Computed values

compound & case & method & remark & result \\
\hline
wurtzite GaN with B on 25% of the cation sites & stress-free, one quasi-random Ga36B12N48 cell, single domain & r2SCAN meta-GGA & not checked against measurements & elastic tensor component C11 425 GPa; elastic tensor component C12 145 GPa; elastic tensor component C13 106 GPa; elastic tensor component C33 409 GPa; elastic tensor component C44 116 GPa \\
polar orthorhombic (Pca21) HfO2 with Ba on 3.12% of the cation sites and compensating vacancies on 1.56% of the O sites & film orientation (111), biaxial strain +2%, alloy model: one Hf31BaO63 SQS, domain state: single, tensor axes: 1 = long axis, 3 = P direction from the fluorite reference & r2SCAN+rVV10 & not checked against measurements & elastic tensor component C11 301 GPa; elastic tensor component C22 362 GPa; elastic tensor component C33 367 GPa; elastic tensor component C23 109 GPa; elastic tensor component C13 77 GPa; elastic tensor component C12 104 GPa \\
wurtzite AlN with Zn on 8.33% of the cation sites and Ti on 8.33% of the cation sites & (0001) film at -3% biaxial strain, one quasi-random Al40Zn4Ti4N48 cell, single domain & DFT (PBEsol) & not checked against measurements & elastic tensor component C11 391 GPa; elastic tensor component C12 177 GPa; elastic tensor component C13 123 GPa; elastic tensor component C33 389 GPa; elastic tensor component C44 85 GPa \\
polar o-HfO2 co-doped on the cation sublattice with Y (6.25%) and Nb (6.25%) & film orientation (001), biaxial strain 0%, alloy model: one Hf28Y2Nb2O64 SQS, domain state: single, tensor axes: 1 = long axis, 3 = P direction from the fluorite reference & DFT-LDA & not checked against measurements & elastic tensor component C11 415 GPa; elastic tensor component C22 409 GPa; elastic tensor component C33 391 GPa; elastic tensor component C23 138 GPa; elastic tensor component C13 132 GPa; elastic tensor component C12 168 GPa \\
polar orthorhombic (Pca21) Hf0.5Zr0.5O2 with Y on 6.25% of the cation sites and compensating vacancies on 1.56% of the O sites & film orientation (111), biaxial strain -1%, alloy model: one Hf15Zr15Y2O63 SQS, domain state: single, tensor axes: 1 = long axis, 3 = P direction from the fluorite reference & DFT-LDA & not checked against measurements & elastic tensor component C11 413 GPa; elastic tensor component C22 398 GPa; elastic tensor component C33 385 GPa; elastic tensor component C23 140 GPa; elastic tensor component C13 145 GPa; elastic tensor component C12 180 GPa \\
wurtzite-type AlN with scandium on 33.3% of the cation sites, filling adjoining basal planes sequentially & Al32Sc16N48 supercell, zero stress, monodomain & r2SCAN+rVV10 & - & elastic tensor component C11 314 GPa; elastic tensor component C12 127 GPa; elastic tensor component C13 126 GPa; elastic tensor component C33 270 GPa; elastic tensor component C44 71 GPa \\
wurtzite AlN with Sr on 25% of the cation sites and Zr on 25% of the cation sites & stress-free, one quasi-random Al24Sr12Zr12N48 cell, single domain & DFT (PBEsol) & not checked against measurements & elastic tensor component C11 195 GPa; elastic tensor component C12 111 GPa; elastic tensor component C13 95 GPa; elastic tensor component C33 129 GPa; elastic tensor component C44 60 GPa \\
wz-AlN with a cation-site B concentration of 4.17% & (0001) film, +1% biaxial strain, one Al46B2N48 SQS, single-domain & r2SCAN meta-GGA & not checked against measurements & elastic tensor component C11 393 GPa; elastic tensor component C12 124 GPa; elastic tensor component C13 106 GPa; elastic tensor component C33 363 GPa; elastic tensor component C44 129 GPa \\
wz-ZnO with a cation-site Cd concentration of 25% & (0001) film, -2% biaxial strain, one Zn36Cd12O48 SQS, single-domain & r2SCAN meta-GGA & not checked against measurements & elastic tensor component C11 186 GPa; elastic tensor component C12 125 GPa; elastic tensor component C13 116 GPa; elastic tensor component C33 222 GPa; elastic tensor component C44 27 GPa \\
wurtzite-type AlN with boron substituted on 4.17% and lutetium on 4.17% of the cation sites & single-domain, fully relaxed Al44B2Lu2N48 supercell, one special quasi-random structure & r2SCAN meta-GGA & not checked against measurements & elastic tensor component C11 388 GPa; elastic tensor component C12 138 GPa; elastic tensor component C13 113 GPa; elastic tensor component C33 368 GPa; elastic tensor component C44 117 GPa \\
polar orthorhombic (Pca21) Hf0.5Zr0.5O2 with Ba on 3.12% of the cation sites and compensating vacancies on 1.56% of the O sites & film orientation (001), biaxial strain +2%, alloy model: one Zr16Hf15BaO63 SQS, domain state: single, tensor axes: 1 = long axis, 3 = P direction from the fluorite reference & DFT (PBEsol) & not checked against measurements & elastic tensor component C11 235 GPa; elastic tensor component C22 327 GPa; elastic tensor component C33 323 GPa; elastic tensor component C23 99 GPa; elastic tensor component C13 69 GPa; elastic tensor component C12 69 GPa \\
polar orthorhombic (Pca21) HfO2 with Ca on 3.12% of the cation sites and compensating vacancies on 1.56% of the O sites & film orientation (111), biaxial strain 0%, alloy model: one Hf31CaO63 SQS, domain state: single, tensor axes: 1 = long axis, 3 = P direction from the fluorite reference & DFT (PBEsol) & not checked against measurements & elastic tensor component C11 375 GPa; elastic tensor component C22 382 GPa; elastic tensor component C33 380 GPa; elastic tensor component C23 128 GPa; elastic tensor component C13 118 GPa; elastic tensor component C12 148 GPa \\